DFT results

Compound; Space group; Theory; Remark; ΔH_mix relative to TaNbSe5 (P2/m) and VNbSe5 (P2/m) [meV per atom]
monoclinic Nb2 Se10 Ta1 V1; Pm; DFT (PBE); doubtful: it includes the strain energy of another functional's geometry; 0.687